Calculated properties

compound & system & functional & remark & electric field in the film perpendicular to the interfaces (positive in the polarisation direction) [MV/cm] \\
\hline
shorted FeCAP made of (111)-oriented Pca21 Hf$_{0.5}$Zr$_{0.5}$O$_{2}$ and Ru(0001) electrodes & 6 cation planes thick, ordered alloy, hcp Ru strained to fit the film, abrupt single-domain model, polarization counted from cubic fluorite, with Zn in place of all the outermost cations and 1 O removed for each outermost cation at its top interface, polarized toward the top interface & LDA on r²SCAN+rVV10 geometries & not checked against measurements & 4.9 \\
short-circuited metal-insulator-metal stack (metal: Pt(111), insulator: wurtzite Al$_{0.86}$B$_{0.14}$N(0001)) & 8 cation layers thick, ordered alloy with minority cations in zigzag chains, fcc Pt strained to match the film, abrupt interfaces, single domain & TASK on r²SCAN+rVV10 geometries & not checked against measurements; an electrode reconstructed & -0.2 \\
a shorted capacitor of polar (Pca21) Hf0.5Zr0.5O2 (001) between Ni(110) electrodes & 8 cation planes thick, ordered alloy, fcc Ni strained to fit the film, abrupt single-domain model, polarization counted from cubic fluorite & RPBE on r²SCAN+rVV10 geometries & not checked against measurements & 5.2 \\
short-circuited TiB$_{2}$(0001)/ZrO$_{2}$(001)/TiB$_{2}$(0001) capacitor with a polar Pca2_1 film and Ti-terminated electrodes & single-domain film of 8 cation layers, sharp interfaces, TiB$_{2}$ (AlB$_{2}$ structure) strained to the film lattice, P relative to cubic fluorite & PBEsol on r²SCAN+rVV10 geometries & not checked against measurements; the film became distorted at an interface & -1.8 \\